a-InGaZnO₄ (cooling rate 270 K/ps), O atom (bonded to 1 In and 2 Ga at 1.83 to 2.25 Å), non-defective cell, melt-quench realization 8 by LAK on r²SCAN geometries (remark: such values missed their lab check; a learned potential made the glass; the sign means little, as η is near 1) -> oxygen-17 quadrupolar coupling C_Q -3.55 MHz